Simulation summary

According to r2SCAN shifted to the HSE06 gap, RuSc3K4O8 (space group R-3m, #166) has a refractive index at long wavelengths of 1.94, an electronic permittivity of 3.77, a refractive index at 589 nm of 1.99, a birefringence at long wavelengths of 0.135, a birefringence at 589 nm of 0.167 and an onset of direct absorption at 1 per μm of 2.36 eV.
According to r²SCAN, rubidium metaphosphate (space group P2_1/c, #14) has a nearest neighbours (P–O) of 1.49 Å and a nearest neighbours (Rb–O) of 2.85 Å.
According to r²SCAN, Ag4Pt3 (space group C2/m, #12) has a colour CIELAB (L*) of 82, a colour CIELAB (a*) of 0.00, a colour CIELAB (b*) of 5 and a colour CIELAB (C*) of 5.
At the r²SCAN level, Sr3Ir2Zn4 (space group C2/m) (remark: metallic, and in good metals electrons carry most of the heat) shows a bulk over shear modulus of 2.71, a longitudinal sound speed of 3.25 km/s, a transverse sound speed of 1.61 km/s, a mean sound speed of 1.81 km/s, a Debye temperature of 189 K and a minimum lattice thermal conductivity of 0.44 W/(m K).
At the r²SCAN level, Co3Mg2Si (space group R-3m, #166) shows a magnetic moment of 0.00 μB/atom.
At the r2SCAN+U level, NpFeRb2O6 (space group Fm-3m, #225) shows a nearest neighbours (Np–O) of 2.03 Å, a nearest neighbours (Fe–O) of 2.07 Å and a nearest neighbours (Rb–O) of 2.90 Å.
According to r²SCAN, MgRhPdAl (space group F-43m) has a mean Bader charge (Mg) of 1.61 e, a mean Bader charge (Rh) of -1.81 e, a mean Bader charge (Pd) of -1.54 e and a mean Bader charge (Al) of 1.74 e.
At the r²SCAN level, PdTi2C (space group P6_3/mmc, #194) shows a volume of 13.1 Å³/atom.
According to r2SCAN+U shifted to the HSE06 gap, Co3Hg2CeF12 (space group C2/m, #12) has a calculated onset above band gap of 0.28 eV, an onset of direct absorption at 10 per μm of 2.34 eV, a direct absorption at 589 nm of 5.8 per μm and an efficiency of an ideal solar cell 0.5 μm thick by direct absorption of 24.5 %.
According to r2SCAN+U, NiV2O10Se2 (space group P-1, #2) has an electrons per atom (filled shells, Ni 3d) of 8.1, a band centre from the valence band top (filled shells, Ni 3d) of -2.49 eV, an electrons per atom (filled shells, V 3d) of 2.9, a band centre from the valence band top (filled shells, V 3d) of -3.58 eV, an electrons per atom (filled shells, Se 4p) of 2.0 and a band centre from the valence band top (filled shells, Se 4p) of -5.01 eV.
According to r²SCAN, CuCaSb2 (space group P4/nmm, #129) has a field gradient Vzz (Ca) of 0.16 ×10²¹ V/m², a field gradient's asymmetry (Ca) of 0.00, a quadrupole coupling size (Ca) of 0.159 MHz, a highest NQR line (Ca) of 0.034 MHz, a field gradient Vzz (Cu) of 0.23 ×10²¹ V/m² and a field gradient's asymmetry (Cu) of 0.00.
At the r2SCAN+U level, MoBe2RbF8 (space group R-3, #148) shows a nearest neighbours (Be–F) of 1.48 Å, a nearest neighbours (Mo–F) of 2.07 Å and a nearest neighbours (Rb–F) of 2.92 Å.